{"formula": "Sc5Co4Cu", "sg": "P4/mmm", "xc": "DFT-r2SCAN", "remark": "without LO-TO splitting", "highest Γ-point phonon frequency [cm⁻¹]": 323}
{"formula": "In3Al2P2Sb3", "sg": "R3m", "case": "+3% biaxial strain in the (0001) plane, other dimensions held", "xc": "SevenNet-0 (machine-learned potential)", "remark": "without LO-TO splitting", "highest Γ-point phonon frequency [cm⁻¹]": 402}